DFT results

Task: estimate the RPBE//rev-vdW-DF2 result for atomic H adsorbed on Al/Sc-terminated Al3Sc(111) precovered with 6.9 H per nm² (slab area 2.03 × 10⁻¹⁴ cm² per cell) (remark: the same calculation in rev-vdW-DF2 missed its lab check on clean surfaces; the search may have missed a lower arrangement of the layer; the clean surface's cell may differ in width).
Answer: change in adsorption energy from the clean surface (positive if weaker) 0.25 eV

Q: What does GGA-PBEsol give for interstitial O at the coincidence interface of RuAl(110) with Ti-terminated TiN(111) (one solute atom per 1.64 nm², matched at 13:21 surface cells, rotated by 11.3°, TiN strained by 1.7% and -1.2%) (remark: the same calculation in r2SCAN missed its lab check; an idealized interface, with no sites tried inside the TiN; the conductor would break within itself first)?
A: The Rice-Wang change in the work of separation per solute atom (negative if embrittling) (solute on the TiN fracture surface) is -2.37 eV.

Q: What does RPBE//rev-vdW-DF2 give for the reaction CH2NH2* → CH2NH* + H* on Si-terminated ZrSi2(021) (axes c < a < b) (remark: not checked against measurements)?
A: The reaction energy (each species adsorbed separately) is 0.17 eV.

Q: What does transition-state theory with Eckart tunneling on PW6B95-D3(BJ)//ωB97X-D3(BJ) give for the gas-phase ligand-exchange reaction TiBr₄ + Si₂H₆ → TiHBr₃ + SiH₃SiH₂Br (remark: not checked against measurements)?
A: The log10 of the rate constant in cm³ molecule⁻¹ s⁻¹ (100 °C, high-pressure limit) is -28.7, the log10 of the rate constant in cm³ molecule⁻¹ s⁻¹ (200 °C, high-pressure limit) is -25.5, the log10 of the rate constant in cm³ molecule⁻¹ s⁻¹ (300 °C, high-pressure limit) is -23.4 and the log10 of the rate constant in cm³ molecule⁻¹ s⁻¹ (400 °C, high-pressure limit) is -21.9.

Q: What does PBEsol + Kubo-Greenwood give for vacancies created by randomly removing Si atoms in YSi (space group #63) (Si-site fraction 12%, overall site fraction 6.2/100, no phonons, direction-averaged) (remark: not checked against measurements; run without spin, though such a defect may be magnetic)?
A: The residual resistivity is 137 μΩ cm and the residual resistivity per defect concentration is 22 μΩ cm per % of sites.

Q: What does optB88-vdW//rev-vdW-DF2 give for O adatom on the Si-terminated (10-12) surface of TaSi₂ (remark: the same calculation in rev-vdW-DF2 missed its lab check; the surface itself rearranges)?
A: The formation energy (against H2O(g) and H2(g)) is -1.65 eV.

Task: estimate the rev-vdW-DF2//r²SCAN+rVV10 result for the removal of one surface atom as SiH4(g) on silicon (100) surface, initially bare with p(2×2) buckled dimers, with 3.4 × 10¹⁴ H atoms/cm² adsorbed (periodic surface cell, 1.18 nm² in area) (remark: not checked against measurements; an upper bound).
Answer: removal energy (at the easiest site found, with any ligands taken from the surface) 5.16 eV

Task: estimate the r²SCAN+rVV10 result for an F atom (bonded to W; one of 4 alike) of intact adsorbed WF6 on Ru(0001), with a quarter layer of O in hcp hollows (2×2) (coverage 0.99 per nm²) (remark: partly dissociated, with a bond stretched by over 18%; a bond of the surface opens).
Answer: bond length F-W 1.87 Å and height above the adsorbate-free surface's top heavy atom 2.7 Å

Task: estimate the r²SCAN+rVV10//rev-vdW-DF2 result for the reaction of adsorbed N(CH₃)₂ with adsorbed CH₃OH to form adsorbed HN(CH₃)₂ and CH₃O on Mo(110) (remark: not checked against measurements).
Answer: reaction energy (each species adsorbed separately) -0.87 eV

Task: estimate the r2SCAN meta-GGA result for C at the coincidence interface of Mo(110) with O-terminated α-quartz SiO2(0001) (one solute atom per 1.19 nm², matched at 17:6 surface cells, rotated by 4.7°, SiO2 strained by -0.9% and -4.3%) (remark: this method missed its lab check; an idealized interface, with no sites tried inside the SiO2; the partner has distorted; the conductor would break within itself first; the fracture surfaces are metastable; the bare oxygen-rich face may have a lower form).
Answer: Rice-Wang change in the work of separation per solute atom (negative if embrittling) (solute on the Mo fracture surface) -0.47 eV and change in the work of separation per area (solute on the Mo fracture surface) -0.06 J/m²

Q: What does r²SCAN+SOC give for Nb5Si3 (space group I4/mcm) (r2SCAN structure)?
A: The mean Fermi velocity is 4.85 ×10⁵ m/s.

Task: estimate the HSE06 on r²SCAN geometries result for interstitially incorporated Ru in amorphous Si₃N₄ (charge q = +1, average of all cells) (remark: not checked against measurements; a learned potential made the glass; the guest binds to a flaw of the glass in some cells; a lower path may be missing).
Answer: barrier to migrate 10 Å from its lowest site 3.62 eV

Q: What does ωB97M(2)//PBE0-D3(BJ) give for the gas-phase reaction SiF4 + NH3 → SiF3(NH2) + HF?
A: The reaction enthalpy at 298 K is 64.9 kJ/mol.

Q: What does B2GP-PLYP-D3(BJ)//ωB97X-D3(BJ) give for Cl⁺ fragment ion production via e⁻ + RuCl(NH₂) → Ru(NH₂) + Cl⁺ + 2e⁻ in the gas phase (remark: not checked against measurements)?
A: The thermochemical threshold energy at 0 K is 16.96 eV.

Q: What does HSE06 hybrid DFT give for a ruthenium interstitial (Ruᵢ) in corundum (Al₂O₃) (total spin moment of 1 μB in the -1 charge state and 0 μB in the -2 charge state) (remark: one charge is never the lowest (negative U); such barriers missed their lab check, and real ones can be far lower)?
A: The classical capture barrier from the configuration-coordinate curves (electron capture at charge -1) is 0.00 eV and the Marcus capture barrier (electron capture at charge -1) is 0.00 eV.

Q: What does ωB97X-D3(BJ) give for gaseous CF3NF2⁺ (doublet, cation of: pentafluoromethylamine)?
A: The shortest C-F bond length is 1.276 Å, the longest C-F bond length is 1.282 Å, the C-N distance is 1.737 Å and the N-F bond length is 1.288 Å.

Task: estimate the r²SCAN+rVV10 result for an O atom (in C9H21O3Ti; bonded to C and Ti) of the adsorbed product of the step O-H* + Ti(OiPr)4 → O-Ti(OiPr)3* + iPrOH on hydroxylated monoclinic HfO₂(-111) surface (2.3 terminal OH/nm², 2.3 bridging OH/nm²) (areal coverage of 0.76 per square nanometer) (remark: the product may have lower forms).
Answer: bond length O-C 1.41 Å, bond length O-Ti 1.80 Å and height above the adsorbate-free surface's top heavy atom 2.4 Å

Task: estimate the r²SCAN on r²SCAN+rVV10 geometries result for a surface Si atom (bonded to O and 2 C, and to O of the adsorbate; 1.4 Å below the adsorbate-free surface's top heavy atom) beside reacted CF3COOH (turned into C3H4F3O2 (with CH3 from the slab, on Si)) on α-cristobalite SiO₂(101) surface with 2.4 OSi(CH3)3 and 2.4 OH groups per nm² (areal coverage of 0.61 per square nanometer) (remark: one of several forms of this termination; other products may be lower).
Answer: Bader charge of Si (ground state) 3.00 e and Bader charge of Si (with the core hole, counting its charge) 2.57 e

Task: estimate the r²SCAN + T-matrix and Boltzmann transport result for carbon-site nickel (NiC) in 4H-SiC (space group #186) (4H, [Ni_C(k)] = 1×10²⁰ cm⁻³, q = +2, Ni atom relaxed off-site, akin to an interstitial–vacancy complex, electron–phonon scattering not included) (remark: this method missed its lab check on dopants that give free carriers; the defect's scattering is probably a little low).
Answer: mean phonon-defect scattering rate from the force-constant change alone (2 THz) 0.75 ns⁻¹, mean phonon-defect scattering rate from the force-constant change alone (3 THz) 7.1 ns⁻¹, mean phonon-defect scattering rate from the force-constant change alone (4 THz) 100 ns⁻¹, mean phonon-defect scattering rate from the force-constant change alone (6 THz) 71 ns⁻¹, mean phonon-defect scattering rate from the force-constant change alone (8 THz) 140 ns⁻¹ and mean phonon-defect scattering rate from the force-constant change alone (12 THz) 140 ns⁻¹

Q: What does ωB97X-D3(BJ) give for gaseous WF2Cl2 (name: dichlorodifluorotungsten)?
A: The W-F distance (center to ligand) is 1.864 Å, the W-Cl distance (center to ligand) is 2.255 Å, the Cl-W-Cl angle is 102 degrees, the Cl-W-F angle is 110 degrees and the F-W-F angle is 114 degrees.

Q: What does transition-state theory on HSE06-D3(BJ)//r²SCAN+rVV10 (no better than guessing on published processes) give for the initial uptake of methylsilane with no inhibitor on Si(110), with one H on each top Si atom versus amorphous SiO2 with 4.1 OH per nm² (gas-phase precursor at a pressure of 10 Pa) (remark: r2SCAN+rVV10 missed its lab check on sticking probabilities; first steps on ideal surfaces, not a film's selectivity; one patch of a glass that a learned potential made; the slab has a lower form; this approach missed its lab check on selectivity; uptake on H-terminated Si(110) may be too low)?
A: The log10 of the uptake rate on H-terminated Si(110) over that on SiO2 (400 °C) is -7.6, the log10 of the uptake rate on H-terminated Si(110) over that on SiO2 (500 °C) is -6.4 and the log10 of the uptake rate on H-terminated Si(110) over that on SiO2 (600 °C) is -5.5.

Q: What does r²SCAN with semicore states give for an O atom (bonded to 2 In and 1 Ga at 1.81 to 2.11 Å) in amorphous InGaZnO4 of low density (5.53 g/cm³) (defect-free, quenched sample 3) (remark: such values missed their lab check; a learned potential made the glass)?
A: The quadrupole coupling C_Q of ¹⁷O is 3.63 MHz.

Task: estimate the HSE06+D3(BJ)//r²SCAN+rVV10 result for a 2-atom Ti cluster on monolayer MoS2 (unreacted with the surface) (remark: the same calculation in r2SCAN+rVV10 missed its lab check; rests on an intact structure that is metastable against reacting with the surface).
Answer: energy of the heaped or upright form less the flat-lying form 1.95 eV

Q: What does PBE0-D3(BJ)//ωB97X-D3(BJ) give for the gas-phase oxidative addition RhCp(CO) + CH3CH2I → Rh(C2H5)CpI(CO) (remark: the same calculation in ωB97M-V missed its lab check on activation energies; backside and radical paths weren't searched)?
A: The activation enthalpy at 298 K (from separated reactants, singlet path) is -31.6 kJ/mol.